Computed values

crystal; symmetry; theory; Ti 3d PDOS per atom integrated over occupied states; P 3p PDOS per atom integrated over occupied states; S 3p PDOS per atom integrated over occupied states; Cl 3p PDOS per atom integrated over occupied states; mean energy of the filled chlorine 3p states measured from the valence band edge [eV]
TiP2S8Cl2; P21/c; r2SCAN+rVV10; 2.5; 2.8; 4.3; 5.4; -2.35